DFT results

| Compound | Space group | System | Theory | Remark | K–Se nearest-neighbour bond length for charge 0 [angstrom] | Magnitude of the K displacement from its lattice site for defect charge 0 [angstrom] | K–Se nearest-neighbour bond length for charge -1 [angstrom] | Magnitude of the K displacement from its lattice site for defect charge -1 [angstrom] | K–Se nearest-neighbour bond length for charge -3 [angstrom] | Magnitude of the K displacement from its lattice site for defect charge -3 [angstrom] |
|---|---|---|---|---|---|---|---|---|---|---|
| cristobalite-like GeSe2 | I-42d | K(Ge) | HSE06 | this charge state isn't settled | 2.96 | 2.76 | 2.89 | 2.91 | 2.98 | 0.10 |